DFT results

| formula | system | method | remark | E_HOMO − E_HOMO(polar Pca2_1 phase), anion-aligned [eV] | CBM position referenced to the CBM of the polar Pca21 phase, using anion alignment [eV] |
|---|---|---|---|---|---|
| P42/nmc tetragonal HfO2, In on 18.8% of cation sites, compensating O vacancies on 4.69% of O sites | fully relaxed, single Hf26In6O61 SQS | HSE06 on r²SCAN+rVV10 geometries | not checked against measurements; the tetragonal cell is distorted, and is tetragonal only on average | -0.06 | 0.08 |
| tetragonal (P42/nmc) ZrO2 with Ni on 9.38% of the cation sites and compensating vacancies on 4.69% of the O sites | stress-free, one quasi-random Zr29Ni3O61 cell | HSE06 on r²SCAN+rVV10 geometries | not checked against measurements | 0.03 | -0.16 |
| antipolar orthorhombic (Pbca) HfO2 with Y on 6.25% of the cation sites and compensating vacancies on 1.56% of the O sites, with the dopants filling adjacent cation planes in turn, normal to the polar phase's b axis | σ = 0, Hf30Y2O63 supercell | HSE06 on r²SCAN+rVV10 geometries | not checked against measurements | -0.12 | 0.11 |
| m-HfO2 (space group P21/c) with substitutional Al at 6.25% and Si at 3.12% of cation sites plus charge-compensating vacancies at 1.56% of O sites | fully relaxed, single Hf29Al2SiO63 SQS | HSE06 on r²SCAN+rVV10 geometries | not checked against measurements | 0.11 | 0.31 |
| Be-doped antipolar orthorhombic Pbca Hf0.5Zr0.5O2 with 9.38% Be on the cation sites and 4.69% charge-compensating O vacancies on the O sites | fully relaxed, single Zr15Hf14Be3O61 SQS | HSE06 on r²SCAN+rVV10 geometries | not checked against measurements | -0.06 | -0.15 |
| nonpolar orthorhombic Pbcn polymorph of HfO2 at an Ba cation fraction of 3.12% and a compensating O-vacancy site fraction of 1.56% | fully relaxed, single Hf31BaO63 SQS | HSE06 on r²SCAN+rVV10 geometries | not checked against measurements | -0.27 | -0.23 |
| O-deficient Sn-doped monoclinic HfO2 (P21/c), 3.12% of cations replaced by Sn and 3.12% of O sites vacant without charge compensation | fully relaxed, single Hf31SnO62 SQS | HSE06 on r²SCAN+rVV10 geometries | not checked against measurements | -0.21 | -0.08 |
| titanium-doped ZrO2, antipolar orthorhombic phase (Pbca), dopant concentration 6.25% of cation sites | fully relaxed, single Zr30Ti2O64 SQS | HSE06 on r²SCAN+rVV10 geometries | not checked against measurements | -0.11 | -0.14 |
| monoclinic (P21/c) ZrO2 with Te on 3.12% of the cation sites | stress-free, one quasi-random Zr31TeO64 cell | HSE06 on r²SCAN+rVV10 geometries | not checked against measurements | -0.07 | -0.26 |
| m-Hf0.5Zr0.5O2 (space group P21/c) with substitutional Y at 3.12% and Gd at 3.12% of cation sites plus charge-compensating vacancies at 1.56% of O sites | fully relaxed, single Hf15Zr15YGdO63 SQS | HSE06 on r²SCAN+rVV10 geometries | not checked against measurements; 4f levels left out | 0.04 | 0.46 |
| antipolar orthorhombic (Pbca) ZrO2 with Al on 12.5% of the cation sites, Ge on 6.25% of the cation sites and compensating vacancies on 3.12% of the O sites | stress-free, one quasi-random Zr26Al4Ge2O62 cell | HSE06 on r²SCAN+rVV10 geometries | not checked against measurements; the polar phase is strongly distorted | 0.14 | -0.09 |
| tetragonal (P42/nmc) HfO2 with Lu on 12.5% of the cation sites and Nb on 12.5% of the cation sites | stress-free, one quasi-random Hf24Lu4Nb4O64 cell | HSE06 on r²SCAN+rVV10 geometries | not checked against measurements | -0.10 | 0.11 |